First-principles data

PBEsol predicts that a single W adatom on Ta(110) with Ti in a quarter of its top layer (remark: the added element's arrangement is assumed) has a nearest Ta neighbor distance at the minimum-energy binding site of 2.47 Å, an adatom z coordinate at its ground-state site, with the clean surface's topmost atom at z = 0 of 1.65 Å, a net atomic charge from Bader analysis at the most stable site of -0.65 e and an absolute value of the Hirshfeld-projected spin moment on the adatom, most stable site of 0.00 μB.